Simulation summary

We ran rev-vdW-DF2 on Ru(tmm) adsorbed on Al-terminated RuAl(100) precovered with 1.9 tmm per nm² (1.07 nm² cell, tmm: trimethylenemethane) and found that its Bader charge on the adsorbate (net) is -1.54 e, its work-function difference between the surface with and without the adsorbate is 0.19 eV and its highest harmonic vibrational frequency of the adsorbate is 3119 cm^-1.
When the gas-phase ion-pair formation e⁻ + Y(MeCp)2 → Y(MeCp)⁺ + MeCp⁻ + e⁻ is calculated with PBE0-D3(BJ)//ωB97X-D3(BJ) (remark: not checked against measurements), the thermochemical reaction threshold ΔE(0 K) is 7.86 eV.
When the surface dissociation step Ti(NH₃)I* + * → Ti(NH₃)* + I* on N/Ti-terminated TiN(100) is calculated with r2SCAN+rVV10//rev-vdW-DF2 (remark: the same calculation in rev-vdW-DF2 missed its lab check; the top lies below the separated reactants or products), the activation barrier relative to the adsorbed reactant is 0.56 eV.
We ran HSE06 on r2SCAN geometries on a Ga atom (neighbours O at 1.82, 1.90, 1.93 and 2.16 Å; H at 1.79 Å; nearest metal Zn at 2.99 Å; 1.79 Å from the defect) at an O vacancy holding one H (charge +1; as H on metal; the missing O was bonded to 1 In, 2 Ga and 1 Zn; nearest metals Ga at 1.9 Å, Zn at 2.1 Å, In at 2.3 Å, Ga at 2.5 Å and Ga at 2.9 Å) in amorphous InGaZnO4 (remark: such values missed their lab check; a learned potential made the glass) and found that its gallium-71 quadrupolar coupling C_Q is 21.2 MHz and its asymmetry parameter η of the electric field gradient tensor is 0.69.
We ran LAK on r2SCAN geometries on an O atom (bonded to 2 In, 1 Ga and 1 Zn; 3.71 Å from the defect) at interstitial H (charge -1; as a hydroxyl; nearest metals Zn at 2.5 Å, Ga at 2.5 Å, In at 2.7 Å, In at 2.8 Å and Ga at 3.0 Å) in amorphous multicomponent oxide with In, Ga and Zn cations in a mole ratio of 3:2:1 (remark: such values missed their lab check; a learned potential made the glass; metals trap two of the electrons, and in HSE06 such forms are almost never as stable as charge +1) and found that its ¹⁷O quadrupolar coupling constant C_Q is -2.61 MHz.
When Fe on Si's site in alpha-quartz SiO2 (P3221) (net spin 5 μB at charge -1 and 4 μB at charge -2) is calculated with HSE06 (remark: such values missed their lab check), the emission linewidth at 0 K for hole capture by the -2 charge state is 0.64 eV.
We ran HSE06 on a Si atom (bonded to 2 O at 1.67 to 2.00 Å and 1 Si at 2.58 Å; 3.3 Å from the defect's centre; 2.6 Å into the amorphous SiO2 from the interface) at interstitial Hf (charge -2; 1.1 Å into the amorphous SiO2 from the interface) in a stack of monoclinic-phase (001) HfO₂ on top of a-SiO₂ (remark: one small model of the interface; includes a wider rearrangement of the stack; atoms move off their sites) and found that its net charge on Si from ground-state IAO population analysis is 0.44 e.
We ran harmonic transition-state theory on rev-vdW-DF2 on the reaction SiI2N(CH3)2* → N(CH3)2* + SiI2* on Si-terminated TiSi(210) (axes b < c < a) (remark: this method missed its lab check on barriers; a bond is so stretched that an adsorbate may be little more than its pieces; the barrier may be too low, as DFT didn't follow the whole path) and found that its log10 of the site-normalized backward rate constant in s⁻¹ at unit coverages, 300 °C is 1.8.